When MgIr2Ga2 (P4/mbm) (at 3 GPa) is calculated with WC, the DOS near EF (about ±0.2 eV) is 0.246 states/eV per atom.

When NbV2Ge (Ama2) is calculated with r²SCAN, the bulk modulus B is 186 GPa.

We ran PBEsol on CsKUBr6 (cesium potassium uranium bromide) (F-43m) ((111) in-plane biaxial strain of +1.5%) (remark: doubtful) and found that its theoretical energy gap is 0.00 eV.

We ran HSE06 on CaScSb2 (calcium scandium antimonide) (I4/mmm) ((001) in-plane biaxial strain of +3.6%) and found that its theoretical energy gap is 0.00 eV.